amorphous SiO2 with 4.1 OH per nm², TaCl5 adsorbed, 1.45 nm² cell by r²SCAN+rVV10 (remark: not checked against measurements; one patch of a glass that a learned potential made; the slab has a lower form) => adsorption energy for molecular (undissociated) adsorption, negative if favourable -1.22 eV